{"compound": "GaY3Zn2 (110)", "space_group": "#123", "system": "slab thickness = 5.0 Å", "method": "HSE06", "density of states within about 0.2 eV of the Fermi level [states/eV per atom]": 0.919}
{"compound": "FeRhTi4 (110)", "space_group": "#123", "system": "slab thickness = 8.5 Å", "method": "r²SCAN", "density of states within about 0.2 eV of the Fermi level [states/eV per atom]": 0.992}
{"compound": "MoTa2Ti (010)", "space_group": "#71", "system": "slab thickness = 9.2 Å", "method": "HSE06", "density of states within about 0.2 eV of the Fermi level [states/eV per atom]": 0.678}
{"compound": "Hf2MnRh (110)", "space_group": "#123", "system": "slab thickness = 6.7 Å", "method": "PBEsol", "density of states within about 0.2 eV of the Fermi level [states/eV per atom]": 0.948, "spin polarisation near the Fermi level [%]": -46.74, "largest spin moment on one atom [μB]": 2.119}
{"compound": "CoNi4", "space_group": "#87", "method": "MS-B86bl", "density of states within about 0.2 eV of the Fermi level [states/eV per atom]": 0.989, "spin polarisation near the Fermi level [%]": -68.96, "largest spin moment on one atom [μB]": 1.806}
{"compound": "TaMoB", "space_group": "Cmcm", "method": "rev-vdW-DF2", "density of states within about 0.2 eV of the Fermi level [states/eV per atom]": 0.361}
{"compound": "ordered Ba1.5Ca0.5Mg", "space_group": "#123", "method": "HSE06", "density of states within about 0.2 eV of the Fermi level [states/eV per atom]": 0.911}
{"compound": "Rh5Ta4 (100)", "space_group": "#139", "system": "slab thickness = 16.8 Å", "method": "HSE06", "density of states within about 0.2 eV of the Fermi level [states/eV per atom]": 0.576}
{"compound": "ScSnZn (100)", "space_group": "#62", "system": "slab thickness = 13.3 Å", "method": "HSEsol", "density of states within about 0.2 eV of the Fermi level [states/eV per atom]": 0.410}
{"compound": "Au2MgSc", "system": "(110) film, ~9 Å thick, outermost Au replaced by Ag", "method": "PBEsol", "density of states within about 0.2 eV of the Fermi level [states/eV per atom]": 0.630}
{"compound": "BiCY3 (10-10)", "space_group": "#194", "system": "slab thickness = 11.7 Å", "method": "HSEsol", "density of states within about 0.2 eV of the Fermi level [states/eV per atom]": 0.672}
{"compound": "BiHfTe", "space_group": "#166", "system": "sheet, 4-layer stack", "method": "rev-vdW-DF2", "density of states within about 0.2 eV of the Fermi level [states/eV per atom]": 0.473}
{"compound": "Ta2Ru3Al", "space_group": "P4/mmm", "system": "(101) surface, 11.8 Å film", "method": "HSE06", "density of states within about 0.2 eV of the Fermi level [states/eV per atom]": 0.289}
{"compound": "CaNbB4", "system": "(11-20) film, about 8 Å thick, with Sr for the outermost Ca", "method": "HISS", "density of states within about 0.2 eV of the Fermi level [states/eV per atom]": 0.298}
{"compound": "LaScSe2 (11-20)", "space_group": "#166", "system": "slab thickness = 15.9 Å", "method": "HSE06", "density of states within about 0.2 eV of the Fermi level [states/eV per atom]": 0.523}
{"compound": "GaPdRhZn", "system": "(110) film, ~8 Å thick, outermost Ga replaced by Cd", "method": "SCAN+rVV10", "remark": "doubtful", "density of states within about 0.2 eV of the Fermi level [states/eV per atom]": 0.429}